DFT results

Q: What does DFT-r2SCAN give for Sc₄TaN₅ (space group R-3m)?
A: The density is 6.43 g/cm3, the E_hull (compound itself excluded from the hull) is 49 meV per atom, the cohesive energy is 6.81 eV per atom and the DOS at the Fermi level is 0.17 per eV per atom.

When InS (Pnnm) is measured, the density is 5.18 g/cm³.
Q: What does DFT-r2SCAN give for InS (space group R3m)?
A: The density is 4.44 g/cm3 and the cohesive energy is 3.38 eV per atom.

Measurements on ZnMoO4 (P-1) find a density of 4.34 g/cm³.
Task: estimate the DFT-r2SCAN result for ZnMoO4 (space group P2/c).
Answer: density 5.72 g/cm3, E_hull (compound itself excluded from the hull) -26 meV per atom and cohesive energy 5.06 eV per atom

Q: What does r²SCAN+D4 give for Hg₇Br₄ (space group C2/m)?
A: The density is 7.65 g/cm3 and the E_hull (compound itself excluded from the hull) is 63 meV per atom.

Experimentally, La4Ge3S12 (R3c) has a density of 4.372 g/cm³ (rhombohedral, single crystal, 200 K, X-ray density).
Task: estimate the r²SCAN+rVV10 result for La4Ge3S12 (space group R3c).
Answer: density 4.34 g/cm3, E_hull (compound itself excluded from the hull) -5 meV per atom and cohesive energy 5.05 eV per atom

Measurements on NbH2 (Fm-3m) find a cohesive energy of 4.13 eV per atom.
Task: estimate the DFT-r2SCAN result for fluorite-type NbH2 (space group Fm-3m).
Answer: density 6.71 g/cm3, E_hull (compound itself excluded from the hull) -32 meV per atom, cohesive energy 3.96 eV per atom and DOS at the Fermi level 0.31 per eV per atom

Task: estimate the r²SCAN+rVV10 result for Na₃N (space group Pm-3m).
Answer: density 1.33 g/cm3, E_hull (compound itself excluded from the hull) 260 meV per atom, cohesive energy 1.86 eV per atom and DOS at the Fermi level 0.11 per eV per atom

Task: estimate the DFT-r2SCAN result for Sr2Mg3In (space group P63/mmc).
Answer: density 3.37 g/cm3, E_hull (compound itself excluded from the hull) -2 meV per atom, cohesive energy 2.12 eV per atom and DOS at the Fermi level 0.45 per eV per atom

Task: estimate the DFT-r2SCAN result for La₂InAlH₁₂ (space group R-3).
Answer: density 4.41 g/cm3 and E_hull (compound itself excluded from the hull) 72 meV per atom

Q: What does DFT-r2SCAN give for Li21Nb3Cu2Te4 (space group P4/nmm) (no spin)?
A: The density is 2.83 g/cm3, the cohesive energy is 2.75 eV per atom and the DOS at the Fermi level is 0.328 per eV per atom.

Q: What does DFT-r2SCAN give for Mg2Pt (space group I4/mcm)?
A: The density is 7.17 g/cm3, the E_hull (compound itself excluded from the hull) is -33 meV per atom and the DOS at the Fermi level is 0.23 per eV per atom.

Task: estimate the r²SCAN+rVV10 result for Pt₂Pb (space group I4/mmm).
Answer: density 16.27 g/cm3, cohesive energy 5.16 eV per atom and DOS at the Fermi level 0.402 per eV per atom

Task: estimate the DFT-r2SCAN result for Sr₂MgCd₂ (space group Immm).
Answer: density 4.35 g/cm3 and cohesive energy 1.76 eV per atom

Task: estimate the DFT-r2SCAN result for TiWMoC3 (space group R3m).
Answer: density 9.76 g/cm3, cohesive energy 7.28 eV per atom and DOS at the Fermi level 0.102 per eV per atom

Q: What does DFT-PBE give for CaYPd (space group Pnma)?
A: The density is 4.82 g/cm3, the E_hull (compound itself excluded from the hull) is 28 meV per atom, the cohesive energy is 3.85 eV per atom and the DOS at the Fermi level is 0.89 per eV per atom.

Q: What does DFT-PBE give for KGeClF2 (space group P21/m)?
A: The density is 2.53 g/cm3, the E_hull (compound itself excluded from the hull) is 0 meV per atom and the cohesive energy is 3.77 eV per atom.